second transition state in the aqueous cleavage of the Si-C bond of SiF3-CH3 (a cluster model of a low-k organosilicate) by F⁻, 6 further explicit waters, etchant at 1 mol/L, associative path; at this point: Si-O forms; ωB97M-V/SMD//B3LYP-D4 (remark: the vibrations don't confirm a saddle); Si-C Wiberg bond order (bond to the leaving group) 0.77; IAO charge on the central Si atom 1.93 e; leaving C atom charge (IAO) -0.95 e; Wiberg index for the partially formed Si-O bond 0.08
second transition state in the aqueous cleavage of the Si-C bond of Si(OH)F2-CH2SiH3 (a cluster model of SiC or SiCO) by water (helped by NH3), 3 further explicit waters, etchant at 1 mol/L, associative path; at this point: Si-C breaks and H transfer; ωB97M-V/SMD//B3LYP-D4; Si-C Wiberg bond order (bond to the leaving group) 0.15; IAO charge on the central Si atom 2.01 e; leaving C atom charge (IAO) -1.21 e
intermediate in the aqueous cleavage of the Si-C bond of SiF3-CF3 (a cluster model of a low-k film, as made or after a plasma) by HF, 3 further explicit waters, etchant at 1 mol/L, associative path; at this point: adduct; ωB97M-V/SMD//B3LYP-D4; Si-C Wiberg bond order (bond to the leaving group) 0.63; IAO charge on the central Si atom 1.95 e; leaving C atom charge (IAO) 0.54 e
first transition state of HF-mediated Si-C bond cleavage in water for Si(OH)3-CH3, a cluster representing low-k organosilicate glass (OSG), 2 further explicit waters, etchant at 1 mol/L, associative path; at this point: Si-F forms and 2 H transfers; ωB97M-V/SMD//B3LYP-D4; Si-C Wiberg bond order (bond to the leaving group) 0.76; IAO charge on the central Si atom 1.82 e; leaving C atom charge (IAO) -0.93 e; Wiberg index for the partially formed Si-F bond 0.35
the second transition state in the aqueous oxidation of the Si-C bond of Si(OSiH3)2(OH)-CH3 (a cluster model of a low-k organosilicate) by H2O2 with F⁻, 3 further explicit waters, etchant at 1 mol/L, its parts already together, multistep oxidation; at this point: C-O forms, Si-C breaks, O-O breaks and H transfer; ωB97M-V/SMD//B3LYP-D4 (remark: probably too high, as this functional overestimates saddles with a long O-O bond); Si-C Wiberg bond order (bond to the leaving group) 0.56; IAO charge on the central Si atom 1.79 e; leaving C atom charge (IAO) -0.78 e